First-principles data

PBEsol gives ordered Mg0.5Cd0.5Te (P-4m2, tetragonal) a formation enthalpy of -0.6 eV/atom.

PBEsol+D3(BJ)+SOC predicts that an atomically thin sheet of copper iodide (double layer, 180° relative rotation, I facing a hollow of the other layer) has an ionization potential (IP) of 4.4 eV.

PBE predicts that CaBaNCl (R3m, rhombohedral) has a Voigt–Reuss–Hill shear modulus of 22.92 GPa, a VRH-averaged elastic modulus E of 59.06 GPa, a C11 of 79.72 GPa, a C12 of 33.64 GPa, a C13 of 25.67 GPa and a C33 of 89.18 GPa.

PBE+D3(BJ) gives a sheet of Ga2SeS (two layers, parallel, S over Ga) (remark: doubtful) an ionization potential (IP) of 5.5 eV.

LDA gives an atomically thin sheet of molybdenum disulphide (double layer, 180° relative rotation, S facing a hollow of the other layer) an E_vac − E_CBM of 4.3 eV.

SevenNet-0 (machine-learned potential) gives Ga2AgLiO4 (P3m1, trigonal) (SL with (m, n) = (2, 2)) a formation enthalpy of -1.4 eV/atom.

PBE+D3(BJ) gives MoWSe2S2 (P-6m2, hexagonal) (SL with (m, n) = (2, 2)) (remark: doubtful) an orientationally averaged electronic relative permittivity εr,∞ of 13.06 and a directionally averaged long-wavelength refractive index of 3.614.

PBE gives MoTiGe2 (P-6m2, hexagonal) a density of electronic states g(E) within roughly 0.4 eV on either side of the Fermi level of 0.651 states/eV per atom.

PBE+D3(BJ) gives an atomically thin sheet of GeSSe (bilayer, parallel stacking, Se over Ge) a binding energy per unit area between the two layers of 0.321 J/m^2.

MS2 gives NbTaLiNaO6 (R3, rhombohedral) (SL with (m, n) = (1, 1)) a harmonic mean of the directional hole effective masses of 2.843 mₑ.

PET-OMAD-S+D3(BJ) (machine-learned potential) gives an atomically thin sheet of MoSTe (bilayer, parallel stacking, S over Mo) a binding energy per unit area between the two layers of 1.083 J/m^2.

LAK predicts that an atomically thin sheet of gallium selenide (bilayer, one layer rotated by 180°, Se directly above Ga) has an E_vac − E_CBM of 3.5 eV.